## SrY2F8 in C2/m
DFT-r2SCAN results
electronic permittivity by r2SCAN: 2.41

## Cu₃ScSe₃ in R-3, #148
DFT-r2SCAN results
electronic permittivity by r2SCAN: 11.73

## Cs₂Te₃ in Cmc2₁, #36
DFT-r2SCAN results
electronic permittivity by r2SCAN: 6.44

## Ge₂TeS₂ in Cc, #9
DFT-r2SCAN results
electronic permittivity by r2SCAN: 6.39

## Ba₃(BO₃)As in P6₃/mmc, #194
DFT-r2SCAN results
electronic permittivity by r2SCAN: 4.84

## Ca₂In₂S₅ in P-3m1, #164
DFT-r2SCAN results
electronic permittivity by r2SCAN: 4.95

## Mg₃Se₂S in P-3m1, #164
DFT-r2SCAN results
electronic permittivity by r2SCAN: 5.47

## K₂Ti₂O₅ in C2/m, #12
DFT-r2SCAN results
electronic permittivity by r2SCAN: 3.35

## K2WO4 in C2/m
DFT-r2SCAN results
electronic permittivity by r2SCAN: 2.58

## Al₅C₃N in P6₃/mmc, #194
DFT-r2SCAN results
electronic permittivity by r2SCAN: 6.51

## chalcopyrite CuGaS₂
DFT-r2SCAN results
electronic permittivity by r2SCAN: 7.41
observed: electronic permittivity 6.15 (chalcopyrite)

## Sr₅Ta₂O₁₀ in P2₁, #4
DFT-r2SCAN results
electronic permittivity by r2SCAN: 3.57

## MgAl2Te4 in I-4
DFT-r2SCAN results
electronic permittivity by r2SCAN: 6.23

## CuMg₂InS₄ in I-42m, #121
DFT-r2SCAN results
electronic permittivity by r2SCAN: 5.43

## La2SeF4 in R-3m
DFT-r2SCAN results
electronic permittivity by r2SCAN: 4.09

## KNOF₂ in Pnma, #62
DFT-r2SCAN results
electronic permittivity by r2SCAN: 2.35